Simulation summary

When CoV3O7 [R-3, No. 148] is calculated with r²SCAN, the magnetic moment is 0.00 μB/atom. When Rb2Ca2Cl5Br [Cmmm, No. 65] is calculated with GGA-PBEsol, the electron effective mass is 0.41 m_e. When Gd3InC [Pm-3m, No. 221] is calculated with GGA-PBE (remark: doubtful), the density of states within about 0.2 eV of the Fermi level is 0.413 states/eV per atom and the spin polarisation near the Fermi level is -15.07 %. We ran GGA-PBE on SnGeTe2 [Cm] and found that its lattice constant a is 7.803 Å, its lattice constant b is 4.370 Å, its lattice constant c is 7.595 Å, its density is 6.054 g/cm³, its mean distance to the nearest neighbour is 2.927 Å and its β of the conventional cell is 109.0 °. We ran HSE06@PBE on ZrHf2O6 [C222, No. 21] (with the lattice vectors of GeHf2O6) and found that its calculated band gap is 6.01 eV. When SnHfO4 [P-421m] is calculated with GGA-PBEsol, the volume is 12.4 Å³/atom. When RbKPtI6 [F-43m, No. 216] is calculated with GGA-PBE (remark: doubtful: the gap is so narrow that the bands may be inverted), the hole mass (harmonic mean over directions) is 0.736 m_e. We ran SevenNet-l3i5 (machine-learned potential) on Zr3SiC4 [P-43m, No. 215] and found that its formation energy is -0.07 eV/atom. We ran GGA-PBE on Na2In2GeS6 [Cc, No. 9] and found that its electron effective mass is 0.30 m_e. We ran GGA-PBE on gold and found that its bulk modulus is 140 GPa. Experiment gives it a bulk modulus of 171 GPa (fcc, 298 K, from elastic constants). When CuSn2ZnO4 [P4/nmm] is calculated with optB86b-vdW (remark: doubtful), the magnetic moment is 0.04 μB/atom. We ran PET-OMat-S (machine-learned potential) on TiMoN2 [P-6m2, No. 187] and found that its formation energy is -0.99 eV/atom. We ran GGA-PBEsol on niobium diarsenide [C2/m, No. 12] ([100] axis strained by +1%, remaining dimensions unchanged) and found that its mean distance to the nearest neighbour is 2.609 Å, its shortest distance from As to its first shell of neighbours is 2.472 Å and its longest distance from As to its first shell of neighbours is 3.065 Å. When Mo4S5SeTe2 [P3m1, No. 156] (external pressure of 3 GPa) is calculated with PBE+D3(BJ), the calculated band gap is 0.00 eV. We ran GGA-PBEsol on a sheet of NbOBrI and found that its electron affinity is 4.48 eV. When indium antimonide is calculated with r2SCAN+D3(BJ) (remark: doubtful: the gap is so narrow that the bands may be crossed or inverted), the calculated smallest direct gap is 0.120 eV. In the lab, it shows a band gap of 0.17 eV (sphalerite, 300 K, direct).